Computed values

r2SCAN+D3(BJ)-ATM gives a 2D slab of Nb2Te (space group P4/nmm) (1 layer) a density of states within about 0.2 eV of the Fermi level of 0.686 states/eV per atom. rVV10 predicts that a 2D slab of HfTa2Se6 (space group C2/m) (2 layers) has a density of states within about 0.2 eV of the Fermi level of 0.543 states/eV per atom. DFT (PBEsol) predicts that the (101) surface of TiV5Mn4 (space group P4/mmm) (11.2 Å film) has a density of states within about 0.2 eV of the Fermi level of 0.835 states/eV per atom. mBEEF gives Y2CuGa (space group P4/mmm) a density of states within about 0.2 eV of the Fermi level of 0.623 states/eV per atom and a mean Fermi velocity of 3.992 10⁵ m/s.